First-principles data

crystal	case	functional	result
the reactant complex of the gas-phase protolysis MoO2F2 + CH3CH(CH3)OH → MoO2(CH3CH(CH3)O)F + HF	singlet	ωB97X-D3(BJ)	entropy at 298 K and 1 bar relative to the separated reactants -173.9 J/(mol K); total Hirshfeld charge on the first reactant's atoms -0.23 e
precursor complex in the gas-phase ligand metathesis of PtF₆ with Ga(CH₃)₃ giving Pt(CH₃)F₅ and Ga(CH₃)₂F	S = 1	ωB97X-D3(BJ)	entropy at 298 K and 1 bar relative to the separated reactants -133.3 J/(mol K); F-Ga distance (additional bond between the two reactants) 2.19 Å; F-Ga Mayer bond order (additional bond between the two reactants) 0.24; total Hirshfeld charge on the first reactant's atoms -0.37 e; net spin population on the first reactant's atoms 1.01
the reactant complex of the gas-phase abstraction Cu(P(CH3)3)(acac) + Cl → Cu(CH3C(O)CHC(CH2)O)(P(CH3)3) + HCl	doublet; acac: acetylacetonate	ωB97X-D3(BJ)	entropy at 298 K and 1 bar relative to the separated reactants -130.0 J/(mol K); Cu-Cl distance (additional bond between the two reactants) 2.23 Å; Cu-Cl Mayer bond order (additional bond between the two reactants) 0.79; total Hirshfeld charge on the first reactant's atoms 0.42 e; net spin population on the first reactant's atoms 0.87
product complex of the vapor-phase ligand redistribution HfH(CH₃O)₃ + AlH₃ → HfH₂(CH₃O)₂ + AlH₂(CH₃O)	multiplicity = 1	ωB97X-D3(BJ)	entropy at 298 K and 1 bar relative to the separated reactants -164.5 J/(mol K); O-Al distance (additional bond between the two reactants) 1.85 Å; O-Al Mayer bond order (additional bond between the two reactants) 0.61; total Hirshfeld charge on the first reactant's atoms 0.16 e
reactant complex of the gas-phase abstraction MoH2(EtCp)2 + O → MoH(EtCp)2 + OH	S = 1	ωB97X-D3(BJ)	entropy at 298 K and 1 bar relative to the separated reactants -111.0 J/(mol K); Mo-O distance (additional bond between the two reactants) 1.89 Å; Mo-O Mayer bond order (additional bond between the two reactants) 1.20; total Hirshfeld charge on the first reactant's atoms 0.34 e; net spin population on the first reactant's atoms 1.13
the reactant complex of the gas-phase ligand exchange ScHBr2 + AlH3 → ScH2Br + AlH2Br	singlet	ωB97X-D3(BJ)	entropy at 298 K and 1 bar relative to the separated reactants -150.2 J/(mol K); Sc-Al distance (additional bond between the two reactants) 2.82 Å; Sc-Al Mayer bond order (additional bond between the two reactants) 0.40; H-Al distance (additional bond between the two reactants) 1.72 Å; H-Al Mayer bond order (additional bond between the two reactants) 0.49; total Hirshfeld charge on the first reactant's atoms 0.04 e
product complex of the gas-phase ligand exchange Pt(MeCp)(CH3)3 + Al(C2H5)3 → Pt(C2H5)(MeCp)(CH3)2 + Al(C2H5)2(CH3)	multiplicity = 1	ωB97X-D3(BJ)	entropy at 298 K and 1 bar relative to the separated reactants -218.6 J/(mol K); total Hirshfeld charge on the first reactant's atoms 0.08 e
reactant complex of the gas-phase ligand exchange Ir(acac)(cod) + BCl3 → Ir(cod)Cl + BCl2OC(CH3)(CHC(CH3)(O))	singlet; acac: acetylacetonate, cod: 1,5-cyclooctadiene	ωB97X-D3(BJ)	entropy at 298 K and 1 bar relative to the separated reactants -183.8 J/(mol K); C-B distance (additional bond between the two reactants) 1.68 Å; C-B Mayer bond order (additional bond between the two reactants) 0.85; total Hirshfeld charge on the first reactant's atoms 0.35 e